TiB2 (titanium diboride) (space group P6/mmm), one C atom captured by the Ti monovacancy, C with 3 B in its coordination shell, host B pushed out of the lattice sites by DFT-r2SCAN => shortest C-B interatomic distance 1.66 Å, C offset from the closest perfect-lattice B position (a vacancy) 0.01 Å, distance from C to the nearest Ti vacancy 2.4 Å